Calculated properties

With transition-state theory on HSE06-D3(BJ)//r²SCAN+rVV10, we obtain for TiCl4 adsorbed on methylated amorphous SiO2 with 2.8 Si-CH3/nm² and 1.4 OH/nm² (model of SiOCH) (surface cell area 1.45 nm², p = 10 Pa) (remark: not checked against measurements; one patch of a glass that a learned potential made; the slab may have a lower form) a log10 of the fractional coverage of physisorbed or chemisorbed intact molecules in equilibrium with the gas at 250 °C, not counting reactions of -6.9.